DD-RSH-CAM predicts that lithium in an interstitial position (Li_i) in rutile MgF2 has a distance from the Li atom to its nearest neighbour, F (charge +1) of 1.77 Å.